DFT results

When the initial uptake of bis(ethylcyclopentadienyl)ruthenium after the inhibitor butanal (100 Pa; a layer with a one-molecule gap in each cell wherever it stays) on bare Ru(0001) as against amorphous Al<sub>2</sub>O<sub>3</sub> with 7.2 × 10¹⁴ OH/cm² (under 10 Pa of precursor) is calculated with transition-state theory on rev-vdW-DF2//r2SCAN+rVV10 (no better than guessing on published processes) (remark: this method missed its lab check on sticking probabilities; first steps on ideal surfaces, not a film's selectivity; one patch of a glass that a learned potential made; the slab has a lower form; this approach missed its lab check on selectivity; uptake on Al2O3 is rough; uptake on Ru(0001) may be too high), the log10 of the uptake rate on Ru(0001) over that on Al2O3 (150 °C) is 18.4, the log10 of the uptake rate on Ru(0001) over that on Al2O3 (250 °C) is 15.5 and the log10 of the uptake rate on Ru(0001) over that on Al2O3 (350 °C) is 13.3.